Computed values

NaBiS2 in #166, neutral Na vacancy (VNa), 28 atoms per supercell, pure elements as reference by SevenNet-0+D3(BJ) (machine-learned potential) → E_f 2.60 eV
VSe2 in #164 by vdW-DF-cx → density of states within about 0.2 eV of the Fermi energy 0.693 states/eV per atom, average Fermi velocity 3.172 10⁵ m/s, electron spin polarization in an energy window around EF 0.49 %, maximum spin magnetic moment on a single atom 0.443 Bohr magnetons
NaNCO in #160, neutral Na vacancy (VNa), 32 atoms per supercell, pure elements as reference by rSCAN (remark: doubtful: it includes the strain energy of another functional's geometry) → E_f 5.25 eV
CoFe in #166 by r²SCAN+rVV10 → magnetization M 2.41 μ_B/atom; vs expt.: CoFe (ordered CsCl type, Pm-3m): saturation moment per atom 2.5 μB (298 K, atomically ordered, approximate value)
TaV2Mn3Sn2 in #38 by PBE → density of states within about 0.4 eV of the Fermi energy 0.929 states/eV per atom, electron spin polarization in an energy window around EF 9.10 %, maximum spin magnetic moment on a single atom 1.729 Bohr magnetons
CaMgH4 in #11 by PBE → aggregate shear-wave velocity VS 3.889 km s⁻¹, θD from elastic constants 581.8 K
CoNiSi4 in #166, (11-20) facet, 5.6-Å-thick slab by PBE → theoretical band gap 0.00 eV
rocksalt SnTe in #225, (001) facet, 15.7-Å-thick slab by PBEsol → E_surf 0.25 J m-2